crystal, symmetry, case, functional, result
sodium bismuthate, #62, "element: O, face: (0 0 1)", r²SCAN, formation energy of a surface O vacancy -0.79 eV
TiPt2Al7, I4/mmm, -, r²SCAN, calculated band gap 0.00 eV